Formula	Case	Method	Remark	Result
bare Ta(110) surface	surface Ta atom (bonded to 10 Ta, and to O of the adsorbate; 0.1 Å above the adsorbate-free surface's top heavy atom) beside reacted AlMe2(OiPr) (split into C5H12AlO (on Ta) and H (on Ta)), coverage 0.81 × 10¹⁴ cm⁻²	RPBE ΔSCF on r2SCAN+rVV10 geometries	its lab check passed, but had no case like this; other products may be lower	Ta 4f7/2 core-level binding energy (CLBE, Fermi-level reference, aligned to one measured peak) 22.08 eV; XPS chemical shift of Ta 4f7/2 from the substrate component 0.52 eV
bare θ-TaN(0001), ending in Ta	surface Ta atom (bonded to 3 N, and to Mo of the adsorbate; level with the adsorbate-free surface's top heavy atom) beside reacted MoCl5 (split into Cl2Mo (on Ta) and 3 × Cl (on Ta)), coverage 1.12 × 10¹⁴ cm⁻²	PBEsol ΔSCF on r2SCAN+rVV10 geometries	its lab check passed, but had no case like this; the surface is metastable, as it has a lower form; its calibration, in a metal, may not carry over; other products may be lower	Ta 4f7/2 core-level binding energy (CLBE, Fermi-level reference, aligned to one measured peak) 22.22 eV